Task: estimate the one-shot HSE06 on r²SCAN+rVV10 orbitals and geometries result for an m-Hf0.5Zr0.5O2 (001) slab in vacuum (P21/c, 6 cation layers) (Hf and Zr in alternate planes, 2×1 cell, bare, doped with 1 Ge for Hf per 53 Å² cell, dopants in the second cation layer at the face with the lower vacuum level before doping) (remark: not checked against measurements).
Answer: energy of solution of germanium from rutile GeO2, forming monoclinic HfO2 0.519 eV per Ge